Computed values

Q: What does PBEsol give for a GePdPt(11-20) slab (space group P3m1) (6.1 Å thick)?
A: The work function is 4.87 eV.

Task: estimate the optB88-vdW result for a Ge3Y2(001) slab (space group Immm) (12.5 Å thick).
Answer: work function 1.60 eV

Task: estimate the optB88-vdW result for a (110) film of YScIrZn (about 10 Å thick, with Zr for the outermost Sc).
Answer: work function 2.88 eV

Task: estimate the r2SCAN+rVV10 result for the (10-10) surface of TaCrN (space group P31m) (17.5 Å film) (remark: doubtful: a missing or small moment may come from starting with too little spin, or none).
Answer: work function 4.20 eV